MoRu2Ni2 in I4mm, +1.5% shear strain between [001] and [110] | LDA | N(E) within ~0.2 eV of EF 1.198 states/eV per atom
BiZn4CsAs2 in P4/mmm, +2% axial strain along [001] at fixed cross-section | r²SCAN | N(E) within ~0.2 eV of EF 0.074 states/eV per atom | E_strain 1.521 meV/atom | uniaxial normal stress (compression negative) 0.927 GPa
Ti2WNbSi4 in Pmm2 | r2SCAN+D3(BJ)+SOC | N(E) within ~0.2 eV of EF 0.487 states/eV per atom
Si4GeSn3 in Pmm2, -0.8% biaxial strain in the (010) plane | PBEsol | N(E) within ~0.2 eV of EF 0.046 states/eV per atom | E_strain 1.420 meV/atom | half-trace of the in-plane stress tensor (compression negative) -1.119 GPa
GaNiO3 in P6_3/mmc, +1% (11-20) biaxial strain, out-of-plane dimension fixed | rev-vdW-DF2 | N(E) within ~0.2 eV of EF 0.261 states/eV per atom | spin polarization around the Fermi energy 98.45 % | maximum site-projected spin moment 0.754 μ_B
Mg3Sc2La in P4/mmm | r²SCAN | N(E) within ~0.2 eV of EF 1.035 states/eV per atom | Drude plasma energy ħω_p averaged over directions 2.624 eV | bare in-plane plasma frequency ωp,ab 2.750 eV | unscreened plasma frequency along c 2.354 eV | orientation-averaged ρλ product 22.05 10⁻¹⁶ Ω m² | in-plane ρ0 × λ (⊥ c) 20.34 10⁻¹⁶ Ω m²
Cu2RuTa in I4/mmm | HLE17 | N(E) within ~0.2 eV of EF 0.406 states/eV per atom | mean Fermi velocity ⟨vF⟩ 4.927 10⁵ m/s
alpha-Ti in P63/mmc, +0.5% uniaxial strain along [11-20] | HSE06 | N(E) within ~0.2 eV of EF 0.566 states/eV per atom | mean Fermi velocity ⟨vF⟩ 4.206 10⁵ m/s | E_strain 0.220 meV/atom | uniaxial normal stress (compression negative) 0.718 GPa
SnLaZn in P4/nmm, in the unit cell of MgLaSn | HSE06 | N(E) within ~0.2 eV of EF 0.569 states/eV per atom
Au3Ca2Si in R-3m, in the unit cell of Ca2Pd3Si | r²SCAN | N(E) within ~0.2 eV of EF 0.328 states/eV per atom
HfIrGe in P-6m2 | rSCAN | N(E) within ~0.2 eV of EF 0.612 states/eV per atom | mean Fermi velocity ⟨vF⟩ 4.362 10⁵ m/s
CoPtCu in Imm2 | PBEsol | N(E) within ~0.2 eV of EF 1.028 states/eV per atom | mean Fermi velocity ⟨vF⟩ 2.917 10⁵ m/s | spin polarization around the Fermi energy -68.00 % | arithmetic mean of the Voigt and Reuss shear moduli 90.65 GPa | E_VRH 239.6 GPa | maximum site-projected spin moment 1.824 μ_B
RuCuP in F-43m, on the lattice of RuPdP | r2SCAN+SOC | N(E) within ~0.2 eV of EF 0.513 states/eV per atom | mean Fermi velocity ⟨vF⟩ 5.962 10⁵ m/s
In4Sb2S3 in P-3m1 | r2SCAN+rVV10 | N(E) within ~0.2 eV of EF 0.337 states/eV per atom
Sn3Si6C in Imm2 | HSE03 | N(E) within ~0.2 eV of EF 0.109 states/eV per atom
Hf2N in Pnnm | HISS | N(E) within ~0.2 eV of EF 0.293 states/eV per atom